Computed values

With transition-state theory on RPBE//r2SCAN+rVV10, we obtain for the etch step (*O)SiF3 + HF(g) + H2O(g) → *OH + H2O(g) + SiF4(g) (HF breaking the last Si-O back bond, with H2O as the proton's relay; once the site has reacted with 2 HF) on a-SiO2 with 4.1 OH/nm² (four-coordinate silicon site, initial bond distances 1.57, 1.57 and 1.57 Å to fluorine and 1.59 Å to oxygen, 1.45 nm² cell) (remark: r2SCAN+rVV10 missed its lab check on barriers; one patch of a glass that a learned potential made; one site of one small amorphous model; the products lie above the transition state; the surface is metastable, as it has a lower form) a log10 of the rate coefficient in s⁻¹ for crossing the activation barrier from the adsorbed state, 25 °C of 1.7, a log10 of the rate coefficient in s⁻¹ for crossing the activation barrier from the adsorbed state, 250 °C of 6.5 and a log10 of the rate coefficient in s⁻¹ for crossing the activation barrier from the adsorbed state, 600 °C of 9.1.
Calculations on the reaction GeH4(g) → GeH3* + H* (dissociative adsorption) at two bonded surface atoms (bare Si and bare Si) on Si(110) surface with all other surface sites capped by H (surface cell area 1.25 nm²) with transition-state theory on rev-vdW-DF2//r2SCAN+rVV10 (remark: r2SCAN+rVV10 missed its lab check on barriers) yield a lg(k/s⁻¹), adsorbed state → TS, at 800 °C of 10.0.
With transition-state theory on ωB97M-V//r2SCAN+rVV10, we obtain for the reaction GaCl3(g) + H* → GaCl2* + HCl(g) (exchange with a surface group; the two bonds swap partners) at a surface Ge atom next to Si on H-covered Si(001)-2×1 (2.36 nm² cell) (remark: not checked against measurements) a lg(k/s⁻¹), adsorbed state → TS, at 800 °C of 7.1 and a lg(k/s⁻¹), adsorbed state → TS, at 1000 °C of 8.1.